- aqueous V-O scission with H₂O₂ as the etching species (no O-O cleavage, VO(OH)₂-OVO(OH)₂ cluster for V₂O₅), extra explicit waters: 3, etchant: 1 M, path: new group binds to the metal first: PBE0-D3(BJ)/SMD//B3LYP-D4 (remark: this method missed its lab check; includes the metal's uptake of water; the metal may hold too few waters; forms with a further bridge, which can be much lower, were left out) ΔG of the second intermediate vs. separated reactants (bond intact, new ligand other than H2O on the metal, 25 °C) 3.1 kJ mol⁻¹, G_rel of the 3rd TS (H transfer, T = 25 °C, zero at separated reactants) 18.5 kJ mol⁻¹
- the aqueous oxidation of the Ge-Si bond of Ge(SiH3)3-SiH3 (a cluster model of SiGe) by HO2⁻, 3 further explicit waters, etchant at 1 mol/L, multistep oxidation: r2SCAN-D4/SMD//B3LYP-D4 (remark: this method missed its lab check) free-energy change at 25 °C from the separated reactants to the second intermediate (in which the bond is broken and the site left vacant) 1.3 kJ mol⁻¹